DFT results

Formula & Symmetry & System & Method & Remark & Result \\
\hline
Co5Pd & P-3m1 & (10-10) surface, 13.1 Å film & r2SCAN & - & vacuum work function 4.6 eV \\
Ir₃Pt₂Pd & P-1 & - & r2SCAN+rVV10 & - & D(E) averaged from about 0.4 eV below to about 0.4 eV above E_F 1.181 states/eV per atom \\
Ni₃Ag₃Al₂ & Pmm2 & - & r2SCAN+rVV10 & - & D(E) averaged from about 0.4 eV below to about 0.4 eV above E_F 0.550 states/eV per atom \\
Zr₂BTe & P6₃/mmc & tellurium-site bromine, 12.5% Br & HSE03 & - & D(E) averaged from about 0.4 eV below to about 0.4 eV above E_F 0.373 states/eV per atom \\
AgAu₂I₄ & C2 & - & PBEsol & - & D(E) averaged from about 0.4 eV below to about 0.4 eV above E_F 0.621 states/eV per atom \\
Rb₂Ba₃Cu₂Sb₂S₁₀ & C2/m & neutral antimony-on-sulfur antisite defect (next to 1 Cu and 1 S), 38-atom cell, from the pure elements & PET-OMat-S (machine-learned potential) & - & formation enthalpy 1.6 eV \\
YMoN₃ & C2/c & (001)-oriented surface, 5.8 Å film & HISS+SOC & - & ionization potential (IP) 6.3 eV \\
akimotoite (MgSiO3) & R-3 & Fe substituting for Mg, 1 in 8 & r2SCAN & - & cell parameter a 4.735 angstrom; unit-cell edge length c 13.62 angstrom; ⟨d⟩ from the doped site to its 6 NNs 2.119 angstrom; change in average atomic volume 0.607 % \\
Co3RuNi4Si4 & Pm & - & MACE-MPA-0 (machine-learned potential) & - & polycrystalline shear wave velocity 2.884 km/s; θ_D from the mean sound velocity 431.2 K \\
Sc₂ZrAl₆ & P6/mmm & zirconium-site hafnium, 1 in 6 & LDA & doubtful: it includes the strain energy of another functional's geometry & substitutional energy 0.3 eV \\
InGaAsSb & P3m1 & (11-20)-oriented surface, 8.6 Å film & optB88-vdW & - & electron affinity (EA) 3.9 eV \\
MgMnCr₄Se₈ & I-4m2 & chromium-site cadmium, 1 in 8 & LDA & - & cell spin magnetic moment 30 μB; largest atomic spin magnetic moment 4.510 μB \\